According to r²SCAN, Co10GeB3 (Fm-3m) has a net moment of 0.84 μB/atom. At the r2SCAN+rVV10 level, Ba2 Mn1 P2 (Ibam, orthorhombic) shows a net moment of 0.00 μB/atom. At the r2SCAN+U level, Co1 Fe2 Mg1 O24 P6 Ti3 (P1, triclinic) shows a net moment of 0.24 μB/atom. According to r²SCAN, C3 Cr1 S6 Ta6 (C2/m, monoclinic) has a net moment of 0.00 μB/atom. According to r2SCAN+rVV10, As2 Ba1 Eu1 Mg1 (Cmc21, orthorhombic) has a net moment of 1.40 μB/atom. At the r2SCAN+U level, Ti3NbO8 (C2/m) shows a net moment of 0.00 μB/atom. According to r2SCAN+U, Fe1 Mg2 O6 Te1 (P1, triclinic) has a net moment of 0.00 μB/atom. At the r2SCAN+rVV10 level, Br8 Cu2 Tl1 (P-1, triclinic) shows a net moment of 0.00 μB/atom. At the r²SCAN level, SrNiIO6 (C2) shows a net moment of 0.11 μB/atom. At the r2SCAN+U+rVV10 level, Br8 Mn1 Tl6 (Fm-3m, cubic) shows a net moment of 0.00 μB/atom. At the r²SCAN level, BaSrCu4V4O16 (I-42d) shows a net moment of 0.00 μB/atom. According to r2SCAN+U, Ca1 Cs4 F12 Ni3 (R-3m, rhombohedral) has a net moment of 0.30 μB/atom. According to r²SCAN, Cu4 O9 P2 (Pnma, orthorhombic) has a net moment of 0.00 μB/atom. According to r²SCAN, Fe1 Rh2 Sc1 (P4/mmm, tetragonal) has a net moment of 0.00 μB/atom. At the r²SCAN level, Ga5 Pd1 U1 (P4/mmm, tetragonal) shows a net moment of 0.00 μB/atom. According to r2SCAN+rVV10, K7 P4 Zr1 (Pmn21, orthorhombic) has a net moment of 0.08 μB/atom. According to r²SCAN, Ba5 In1 Si2 (I4/mcm, tetragonal) has a net moment of 0.09 μB/atom. According to r²SCAN, V8 W1 (I4/mmm, tetragonal) has a net moment of 0.00 μB/atom. At the r²SCAN level, Ni1 Pt2 (Pm, monoclinic) shows a net moment of 0.53 μB/atom. According to r2SCAN+rVV10, Ce2 Hg1 Rb3 S6 (C2/m, monoclinic) has a net moment of 0.00 μB/atom. At the r²SCAN level, Rb3TlRu2O8 (P-3m1) shows a net moment of 0.00 μB/atom. At the r2SCAN+rVV10 level, Rb3Ca2US6 (C2/m) shows a net moment of 0.08 μB/atom. According to r²SCAN, Ni9 S8 (Fm-3m, cubic) has a net moment of 0.28 μB/atom. At the r²SCAN level, Co1 Cu1 Ni1 Ti1 (F-43m, cubic) shows a net moment of 0.00 μB/atom. At the r²SCAN level, H3 Pu2 Se1 (P63/mmc, hexagonal) shows a net moment of 1.83 μB/atom. According to r²SCAN, Os1 Ta6 V1 (I4/mmm, tetragonal) has a net moment of 0.14 μB/atom. According to r²SCAN, Li3Zn2PtO6 (C2/m) has a net moment of 0.08 μB/atom. At the r²SCAN level, Cu2 Ga1 Sr5 (I4/mcm, tetragonal) shows a net moment of 0.01 μB/atom. According to r²SCAN, Co1 Ge3 Sc3 (C2/m, monoclinic) has a net moment of 0.00 μB/atom. According to r2SCAN+U, Mg1 O10 P2 V2 (P1, triclinic) has a net moment of 0.13 μB/atom. At the r²SCAN level, Co4 Ga5 Ru1 (P4/mmm, tetragonal) shows a net moment of 0.00 μB/atom. At the r²SCAN level, Mn2 Pd9 Sb1 (P4/mmm, tetragonal) shows a net moment of 0.80 μB/atom.